Q: What does r2SCAN+rVV10 give for C30H32N2 (P-1)?
A: The elastic stiffness constant C44 is 9.6 GPa, the elastic stiffness constant C55 is 5.4 GPa, the elastic stiffness constant C66 is 3.7 GPa, the elastic stiffness constant C14 is 0.0 GPa, the elastic stiffness constant C15 is -0.1 GPa and the elastic stiffness constant C16 is 1.6 GPa.

Q: What does r2SCAN+U give for Ca2MnO3 (Immm)?
A: The elastic stiffness constant C44 is 77.0 GPa, the elastic stiffness constant C55 is 57.2 GPa and the elastic stiffness constant C66 is 79.0 GPa.